Computed values

Within PBEsol ΔSCF on r2SCAN geometries, the (Sc(Ga) + S(N)) complex in hexagonal gallium nitride (charge +1, atom: Sc with 4 N at 2.03 to 2.44 Å and 1 S at 2.48 Å, part of the defect) (remark: such values missed their lab check, which had only other elements) is found to have a Sc 2p core-level binding energy shift relative to substitutional Sc on the Ga site in charge state 0 of 0.34 eV. Os(Al) in wurtzite aluminum nitride (spin magnetic moments of 3 and 2 μB in charge states -2 and -3, respectively) was studied in DFT-r2SCAN, where its mass-weighted displacement ΔQ between charge states -2 and -3 equals 3.44 amu^½ Å and its maximum atomic displacement between charge states -2 and -3 equals 0.23 Å. The (Zn(Al) + N(O)) complex in corundum (alumina) (charge -1, spin 1/2, about C1 symmetry, nucleus: Zn with 5 O at 1.94 to 2.19 Å and 1 N at 2.20 Å, part of the defect, 2.2 Å from the atom with the most spin) was studied in DFT-HSE06 (remark: the isotropic part lacks core polarization), where its ⁶⁷Zn isotropic hyperfine interaction A_iso equals 2.08 MHz and its b(⁶⁷Zn) (hyperfine convention A∥ = a + 2b) equals 5.52 MHz. Mo2 cluster adsorbed on the clean (-111) surface of monoclinic ZrO2 (minimum-energy configuration found, non-reacted with the surface) was studied in r2SCAN+rVV10 (remark: this method missed its lab check; rests on an intact structure that is metastable against reacting with the surface), where its energy per atom to break the cluster up completely into isolated adatoms on the surface equals 1.40 eV and its energy cost of splitting off one atom as an isolated adatom equals 2.80 eV. Within binary-encounter-Bethe (BEB) theory on G0W0 levels//ωB97X-D3(BJ), gaseous RuH2Cl2 (name: dichlorodihydridoruthenium) (remark: not checked against measurements) is found to have a σ_ion (total, electron impact, 100 eV) of 12.8 Å², a σ_ion (total, electron impact, 200 eV) of 10.1 Å², a σ_ion (total, electron impact, 500 eV) of 5.92 Å² and a σ_ion (total, electron impact, 1000 eV) of 3.58 Å². the gas-phase dissociative ionization e⁻ + LaCl2(NEt2) → LaCl(NEt2)⁺ (rearranged) + Cl + 2 e⁻ was studied in r2SCAN-D4//ωB97X-D3(BJ) (remark: not checked against measurements), where its thermochemical onset at 0 K equals 10.31 eV. W on Ti's site in rutile TiO2 in P42/mnm (charge 0, spin 1, about Cs symmetry, nucleus: O with 2 Ti at 1.95 to 2.00 Å and 1 W at 1.99 Å, 4.6 Å from the atom with the most spin, mean of 2 alike) was studied in PBEsol on HSE06 geometries (remark: the sign means little, as η is near 1), where its ¹⁷O CQ equals 1.50 MHz. Within HSE06 at r2SCAN's lattice, the (H(i) + P(In)) complex in zinc-blende indium phosphide (charge +1, C3v symmetry, local vibrational mode: the highest of 9 found about its light atoms, mainly a stretch of P-H) (remark: further local modes may be missing) is found to have an ω_harm (64-site cell, 1 k-point) of 2335 cm⁻¹. The band of the Si-O stretch of O bonded to Ga and Si (one mode per cell) at the reacting site after the step O-SiH2(NHtBu)* + H2O → O-SiH2(OH)* + tBuNH2 (earlier: SiH2(NHtBu)2 binds at O-H and loses NHtBu as tBuNH2) on amorphous InGaZnO4 with 6.9 OH per nm² (1.2 nm² cell) was studied in r2SCAN+rVV10 (remark: one small patch, and a learned potential made the glass; the product may have lower forms), where its bond length averaged over the stretching bonds equals 1.608 Å, its bond-parallel Cartesian force constant k∥ between the two bonded atoms equals 30.2 eV/Å² and its contribution of the assigned motion to the band equals 59 %. Within r2SCAN+rVV10, a single Mn_ad on clean NiSi(010) (standard Pnma setting, b shorter than a and c) (remark: this method missed its lab check on metal adatoms; the thin slab distorts; the surface is metastable, as it has a lower form) is found to have an adatom adsorption energy E_ads (gas-phase atom as zero, negative if bound) of -3.929 eV. The reaction AlMe3 → AlMe2* + Me* (dissociative adsorption) on bare Co(0001) (0.84 nm² cell) was studied in r2SCAN+rVV10 (remark: other bonds change too), where its transition-state Bader charge of the reacting Al atom equals 2.16 e and its transition-state Bader charge of the reacting C atom equals -0.62 e. Within DFT-r2SCAN, diffusion of the interstitial F along the Σ5 (310)[001] symmetric tilt grain boundary in L12 Al3Sc (remark: not checked against measurements) is found to have an energy barrier to migration along [1-30] of 1.45 eV. An O atom (bonded to 3 Al at 1.79 to 1.87 Å; 2.1 Å from the defect's centre; 2.0 Å into the amorphous Al2O3 from the interface) at an O vacancy with added 2 H (charge +2; 1.2 Å into the amorphous Al2O3 from the interface) in a stack of amorphous Al2O3 on amorphous InGaZn4O7 was studied in HSE06 ΔSCF (remark: atoms' shifts narrowly missed their lab check; one small model of the interface; includes a wider rearrangement of the stack), where its O 1s XPS peak shift toward higher binding energy from the average position inside the amorphous Al2O3 before the defect is introduced equals 0.40 eV. 3-atom Nb nanocluster on adsorbate-free beta-Si3N4(0001) (minimum-energy configuration found, non-reacted with the surface) was studied in DFT-PBEsol (remark: the same calculation in r2SCAN+rVV10 missed its lab check; a much lower form may have been missed; the surface is metastable, as it has a lower form), where its E/atom above the bulk metal equals 0.38 eV. Within r2SCAN+rVV10//rev-vdW-DF2, dissociation of adsorbed CH3F into CH3* and F* on Al-terminated NiAl(100) (remark: not checked against measurements) is found to have a ΔE_rxn (species adsorbed separately) of -3.24 eV. Within harmonic transition-state theory on r2SCAN+rVV10//rev-vdW-DF2, the reaction cyclo[C(CHCH2)CHCHCHCH]* → cyclo[C(CCH2)CHCHCHCH]* + H* on Ru/Si-terminated CsCl-type RuSi(110) precovered with 14.4 Si per nm² (0.97 nm² cell) (remark: the same calculation in rev-vdW-DF2 missed its lab check on clean surfaces' barriers; the surface itself rearranges; the barrier may be too high, as the path starts above the reactants' lowest state; the layer rearranges into a higher form than its reference, and a lower one may exist) is found to have a log10 of the site-normalized backward rate constant in s⁻¹ at unit coverages, 300 °C of 1.2. Al(C2H5)(hfac) adsorbed on Al/Cu-terminated η2-CuAl(001) (axes b < c < a) (hfac: hexafluoroacetylacetonate) was studied in optB88-vdW//rev-vdW-DF2 (remark: the same calculation in rev-vdW-DF2 missed its lab check), where its formation energy w.r.t. Al(s) + CH4(g) + H2O(g) + HF(g) + H2(g) equals 5.79 eV. An F atom (bonded to Ta; F-Ta 1.84 Å) of intact adsorbed TaF5 on hydrogen-terminated silicon (111) with one hydrogen atom on each outermost silicon atom (adsorbate coverage of 0.87 per nm²) was studied in HSE06 ΔSCF on r2SCAN+rVV10 geometries (remark: its lab check passed, but had no case like this), where its F 1s core ionization energy (relative to the vacuum level of the surface with no adsorbate, calibrated using one experimental peak) equals 691.63 eV. the gas-phase ligand exchange TiHCpCl2 + SiH4 → TiH2CpCl + SiH3Cl was studied in PBE0-D3(BJ)//ωB97X-D3(BJ) (remark: not checked against measurements), where its enthalpy of reaction at 298 K equals 108.0 kJ/mol. Within HSE06 on r2SCAN+rVV10 geometries, wurtzite Al0.75Sc0.25N with charge-compensating vacancies on 2.08% of cation sites and 2.08% of N sites (relaxed lattice parameters and positions (zero stress), one Al35Sc12N47 SQS, no configurational averaging) (remark: this method missed its lab check) is found to have a calculated bandgap (counting any defect levels) of 2.3 eV. Within DFT-PBEsol, the band of the C-C stretch of CH bonded to two C and Mo (mixed with the bend of CH bonded to two C and Mo; the highest in wavenumber of 3 such; one mode per cell) at the reacting site after the step C5H5* → C5H4* + H* (earlier: Cp is adsorbed alone) on clean Mo(110) (cell area 1.1 nm²) (remark: the product may have lower forms) is found to have a bond length averaged over the stretching bonds of 1.441 Å. Within PBEsol on HSE06 geometries, the (F(O) + B(Mg)) complex in B1 magnesium oxide (charge +1, spin 1/2, about Cs symmetry, nucleus: O with 1 B at 1.51 Å and 5 Mg at 2.09 to 2.46 Å, 1.51 Å from the atom with the most spin) is found to have an isotropic ¹⁷O HFCC of -54.5 MHz, an anisotropic part b of the ¹⁷O hyperfine interaction (A∥ = a_iso + 2b) of -4.31 MHz, a ¹⁷O CQ of -4.22 MHz and a spin-up minus spin-down electron count in the atom's Voronoi cell of 0.033 electrons. Within DFT-r2SCAN, the (N(Ge) + C(Ge)) complex in α-germanium (at the measured lattice, charge -3, C1 symmetry, atom: the defect's N, with 1 C and 1 Ge as neighbours) is found to have a single-atom spring constant k_max along the stiffest direction with all other atoms clamped of 77.4 eV/Å², a self-force constant along the middle principal axis with the rest of the lattice frozen of 6.35 eV/Å² and an on-site IFC (softest axis, other atoms fixed) of 2.91 eV/Å². the gas-phase reaction between Ga(CH3)3 and atomic F yielding Ga(CH2)(CH3)2 and HF by abstraction was studied in ωB97M-V//ωB97X-D3(BJ), where its transmission coefficient κ (Eckart tunneling, highest TS, 100 °C) equals 1, its transmission coefficient κ (Eckart tunneling, highest TS, 200 °C) equals 1, its transmission coefficient κ (Eckart tunneling, highest TS, 300 °C) equals 1 and its transmission coefficient κ (Eckart tunneling, highest TS, 400 °C) equals 1.